The (010) facet of InSrClBr₂ [P2₁/m] (d_slab = 7.1 Å) was studied in HSE, where its computed band gap equals 4.2 eV.
Within HSE, the (100) surface of Nb4CrN5 [I4/m] (3.4 Å film) is found to have a computed band gap of 0.0 eV.
A 2D form of Mo₂WS₅Te [Cm] (thickness of 2 layers) was studied in rVV10, where its mean electron mass equals 0.56 electron masses.
A (110) film of HfO2 (about 11 Å thick) was studied in HSE12+SOC, where its computed smallest direct gap equals 5.753 eV.